First-principles data

TiWS2Se2 (P-6m2)
functional: LDA
remark: doubtful: it includes the strain energy of another functional's geometry
heat of formation: -1.0 eV/atom

lithium tetrafluoroaluminate (LiAlF4) (P-43m)
functional: GGA-PBEsol
heat of formation: -3.3 eV/atom

CSiO4 (P-6m2)
functional: r²SCAN
heat of formation: -1.7 eV/atom

HZO (HfZrO4) (R-3m)
functional: SevenNet-l3i5 (machine-learned potential)
heat of formation: -3.4 eV/atom

CoLaP4 (Pbam)
functional: GGA-PBE
heat of formation: -0.5 eV/atom

TaPO (P2_1/c)
functional: MACE-MPA-0 (machine-learned potential)
heat of formation: -1.5 eV/atom

Sn5C4Ge (R3m)
functional: rev-vdW-DF2
heat of formation: 0.8 eV/atom

PbZrCa2O6 (Fm-3m)
functional: MACE-MPA-0 (machine-learned potential)
heat of formation: -2.4 eV/atom

Ti2SnPb3O9 (P4/mmm)
functional: GGA-PBE
heat of formation: -1.9 eV/atom

GaB3P4 (Amm2), Imm2 ordering
functional: PET-OMat-S (machine-learned potential)
heat of formation: -0.2 eV/atom

PdCo3GeSi3 (R3)
functional: GGA-PBE
heat of formation: -0.4 eV/atom

CoPtPdNi (Pmmm)
functional: vdW-DF-cx
heat of formation: 0.0 eV/atom

InScO3 (R32), R32 ordering, 88% unlike pairs
functional: GGA-PBEsol
heat of formation: -2.6 eV/atom

GaCu2Ag (P4/mmm)
functional: GGA-PBEsol
heat of formation: 0.0 eV/atom

YCaNa3Se4 (P-43m)
functional: GGA-PBE
heat of formation: -1.3 eV/atom

Al2NP (R3m)
functional: GGA-PBE
heat of formation: -0.7 eV/atom

TiZrBa2O6 (P4/mmm)
functional: LDA
remark: doubtful: it includes the strain energy of another functional's geometry
heat of formation: -3.5 eV/atom

Ru3Mn (P4/mmm)
functional: PET-OMat-S (machine-learned potential)
heat of formation: 0.1 eV/atom

TiHf3N4 (Pm-3m)
functional: PET-OMat-S (machine-learned potential)
heat of formation: -1.8 eV/atom

Pb2HfZrO6 (I4mm)
functional: MACE-MPA-0 (machine-learned potential)
heat of formation: -2.7 eV/atom

Pt2MoSi3 (Pmc2_1)
functional: GGA-PBEsol
heat of formation: -0.7 eV/atom

YGaAl2O6 (Pm)
functional: RPBE
remark: doubtful: it includes the strain energy of another functional's geometry
heat of formation: -2.5 eV/atom

Co5Pd3Si8 (Cm)
functional: GGA-PBE
heat of formation: -0.5 eV/atom

LaYAlGaO6 (R3)
functional: GGA-PBE
heat of formation: -3.0 eV/atom